DFT results

## amorphous indium zinc oxide with an atomic In:Zn ratio of 2:1, In atom (bonded to 6 O; 3.91 Å from the defect) at an O vacancy with one H 3.3 Å away (charge -1; as H on metal; the missing O was bonded to 3 In and 1 Zn; the metals nearest to the vacant site are In at 1.8 Å, In at 1.9 Å, In at 2.0 Å, In at 3.4 Å and In at 3.5 Å)
LAK on r2SCAN geometries results
remark: such values missed their lab check, which had only other elements; a learned potential made the glass; metals trap two of the electrons, and in HSE06 such forms are almost never as stable as charge +1
¹¹⁵In quadrupolar coupling constant C_Q: -162 MHz

## amorphous multicomponent oxide with In, Ga and Zn cations in a mole ratio of 4:1:1, In atom (bonded to 4 O at 2.00 to 2.10 Å), defect-free, quenched sample 7
DFT-r2SCAN results
remark: such values missed their lab check, which had only other elements; a learned potential made the glass
¹¹⁵In quadrupolar coupling constant C_Q: 201 MHz
EFG asymmetry parameter η: 0.62

## amorphous indium gallium oxide with an atomic In:Ga ratio of 1:2, In atom (bonded to 5 O; to 6 O without the defect; 2.49 Å from the defect) at an O vacancy (charge +2; the missing O was bonded to 2 In and 1 Ga; nearest metals Ga at 2.0 Å, In at 2.1 Å, In at 2.5 Å, In at 3.0 Å and In at 3.2 Å)
HSE06 on r2SCAN geometries results
remark: such values missed their lab check, which had only other elements; a learned potential made the glass
¹¹⁵In quadrupolar coupling constant C_Q: 366 MHz

## amorphous indium zinc oxide with an atomic In:Zn ratio of 5:1, In atom (bonded to 5 O; to 6 O without the defect; 2.50 Å from the defect) at an O vacancy holding two H (charge +2; as one H on metal and a hydroxyl; the missing O was bonded to 2 In and 1 Zn; nearest metals Zn at 1.9 Å, In at 2.3 Å, In at 2.5 Å, Zn at 2.7 Å and In at 3.4 Å)
DFT-r2SCAN results
remark: such values missed their lab check, which had only other elements; a learned potential made the glass
¹¹⁵In quadrupolar coupling constant C_Q: -237 MHz
EFG asymmetry parameter η: 0.80